Computed values

Formula & Symmetry & Case & Method & Result \\
\hline
(0 0 1) MgS2Zn surface & Pnma & d_slab = 6.9 Å & PBEsol+D3(BJ) & CBM depth below vacuum 3.62 eV \\
V-phase AlSc2Si2 & - & germanium incorporated on the aluminum sublattice, substitution level 1/6 & r2SCAN & DOS within ~0.4 eV of EF 0.397 states/eV per atom \\